rev-vdW-DF2 gives Ag4Ga4SSe7 [Pm, monoclinic] (cell parameters taken from In4Ga4SSe7) a density of states within about 0.4 eV of the Fermi energy of 0.288 states/eV per atom.
DFT-PBEsol predicts that CoAg [P-6m2, hexagonal] (AFM, alternating (10-11) planes) has a density of states within about 0.4 eV of the Fermi energy of 1.542 states/eV per atom, a maximum local spin moment of 1.498 Bohr magnetons and an E − E(FM start) of 186.2 meV per Co atom.
revPBE predicts that Li4NbZn3O8 [R-3m, rhombohedral] (remark: doubtful) has a density of states within about 0.4 eV of the Fermi energy of 0.313 states/eV per atom.
MS2 predicts that Ti2NbW3Al10 [P4mm, tetragonal] (ε_biax = +3% in the (110) plane, all other strains zero) has a density of states within about 0.4 eV of the Fermi energy of 0.509 states/eV per atom.
DFT-PBE predicts that HfZr7N8 [C2/m, monoclinic] (ε_biax = -2.25% in the (001) plane, all other strains zero) has a density of states within about 0.4 eV of the Fermi energy of 0.294 states/eV per atom.
DFT (LDA) gives MgZn [P6_3/mmc, hexagonal] ((0001) biaxial strain, ε = +1%) a density of states within about 0.4 eV of the Fermi energy of 0.310 states/eV per atom.
DFT (LDA) gives delta-MoN [P6_3mc, hexagonal] ((0001) biaxial strain, ε = -3%) a density of states within about 0.4 eV of the Fermi energy of 0.433 states/eV per atom, an E_strain of 39.10 meV atom⁻¹ and an average in-plane stress (tensile positive) of -22.82 GPa.
DFT-r2SCAN gives Hf3NbFe8 [P3m1, trigonal] (spin-polarized, FM) a density of states within about 0.4 eV of the Fermi energy of 0.611 states/eV per atom, a degree of spin polarisation around E_F of 9.36 % and a maximum local spin moment of 2.538 Bohr magnetons.
DFT (LDA) predicts that RuCoNi2Si8 [P4mm, tetragonal] ((100) biaxial strain, ε = -4.5%) has a density of states within about 0.4 eV of the Fermi energy of 0.296 states/eV per atom.
DFT-r2SCAN gives Fe7Ge4 [P-6m2, hexagonal] ((11-20) biaxial strain, ε = +1%) a density of states within about 0.4 eV of the Fermi energy of 0.581 states/eV per atom, a degree of spin polarisation around E_F of -42.38 % and a maximum local spin moment of 2.814 Bohr magnetons.
LAK gives HfZrNbN3 [P-3m1, trigonal] a density of states within about 0.4 eV of the Fermi energy of 0.381 states/eV per atom.
rSCAN gives Hf2Sb [P4/nmm, tetragonal] a density of states within about 0.4 eV of the Fermi energy of 0.619 states/eV per atom.